Simulation summary

Calculations on an O atom (bonded to 1 In and 3 Zn; 3.35 Å from the defect) at an O vacancy holding two H (charge 0; as two H on metals; the missing O was bonded to 1 Ga and 3 Zn; nearest metals Ga at 1.6 Å, Zn at 2.1 Å, Zn at 2.2 Å, Zn at 2.7 Å and Zn at 3.4 Å) in amorphous In-Ga-Zn oxide (In:Ga:Zn = 1:3:6) with r²SCAN (remark: not checked against measurements; a learned potential made the glass; with the core hole its sign may differ) yield an initial-state O 1s binding-energy shift (relative to its element's mean in the defect-free film) of -0.20 eV and an initial-state O 1s binding-energy shift (relative to the same atom without the defect) of 0.09 eV. Calculations on a Ga atom (bonded to 5 O; 3.89 Å from the defect) at interstitial H (charge -1; as H on metal; nearest metals In at 1.8 Å, In at 2.0 Å, Ga at 2.8 Å, Ga at 2.8 Å and In at 3.2 Å) in amorphous In-Ga-O with In:Ga = 1:5 with r²SCAN (remark: not checked against measurements; a learned potential made the glass; usually not the lowest form at this charge; includes a lasting rearrangement of the glass; without the cell's charged background, about 0.2 eV higher per unit of positive charge; with the core hole its sign may differ) yield an initial-state Ga 1s binding-energy shift (relative to its element's mean in the defect-free film) of -0.39 eV and an initial-state Ga 1s binding-energy shift (relative to the same atom without the defect) of -0.20 eV.